Cd2PbSeTe2 (No. 8) by r²SCAN => V/N 33.5 A^3/atom